Computed values

amorphous Si47B26C16H11 at 2.463 g/cm³ by r²SCAN+rVV10 (remark: a learned potential made the glass) → tensile modulus 165 GPa, average bond length 2.021 Å, formation energy 0.268 eV atom⁻¹, pressure -0.12 GPa
amorphous C91H9 at 2.276 g/cm³ by r²SCAN+rVV10 (remark: a learned potential made the glass) → tensile modulus 275 GPa, average number of nearest neighbors per atom 3.16, average bond length 1.452 Å, formation energy 0.538 eV atom⁻¹, pressure 3.7 GPa
Si–N–H glass (52 at.% Si, 22 at.% N and 26 at.% H, density 2.080 g/cm³) by r²SCAN+rVV10 (remark: a learned potential made the glass) → tensile modulus 85.1 GPa, average number of nearest neighbors per atom 3.68, average bond length 2.049 Å, formation energy -0.280 eV atom⁻¹, pressure -0.52 GPa
Si–C–H glass (46 at.% Si, 47 at.% C and 7 at.% H, density 2.672 g/cm³) by r²SCAN+rVV10 (remark: a learned potential made the glass) → tensile modulus 254 GPa, average bond length 1.921 Å, formation energy 0.160 eV atom⁻¹, pressure -7.2 GPa
amorphous Si61N39 at 2.290 g/cm³ by r²SCAN+rVV10 (remark: a learned potential made the glass) → tensile modulus 137 GPa, average number of nearest neighbors per atom 3.50, average bond length 1.977 Å, formation energy -0.538 eV atom⁻¹, pressure -5.1 GPa
amorphous B51N35C14 at 2.341 g/cm³ by r²SCAN+rVV10 (remark: a learned potential made the glass) → tensile modulus 238 GPa, average number of nearest neighbors per atom 3.24, average bond length 1.511 Å, formation energy -0.547 eV atom⁻¹, pressure -1.1 GPa
N₀.₅₅Si₀.₄₅ glass (density 2.895 g/cm³) by r²SCAN+rVV10 (remark: a learned potential made the glass) → tensile modulus 244 GPa, average bond length 1.784 Å, formation energy -0.997 eV atom⁻¹, pressure -6.6 GPa
amorphous Si77C23 at 2.181 g/cm³ by r²SCAN+rVV10 (remark: a learned potential made the glass) → tensile modulus 114 GPa, average bond length 2.181 Å, formation energy 0.326 eV atom⁻¹, pressure -5.5 GPa
Si₀.₇₆N₀.₂₄ glass (density 2.615 g/cm³) by r²SCAN+rVV10 (remark: a learned potential made the glass) → tensile modulus 153 GPa, average number of nearest neighbors per atom 3.76, average bond length 2.114 Å, formation energy -0.219 eV atom⁻¹, pressure 2.1 GPa
C–H glass (51 at.% C and 49 at.% H, density 1.626 g/cm³) by r²SCAN+rVV10 (remark: a learned potential made the glass) → tensile modulus 70.9 GPa, average number of nearest neighbors per atom 3.41, average bond length 1.468 Å, formation energy 0.0658 eV atom⁻¹, pressure 5.8 GPa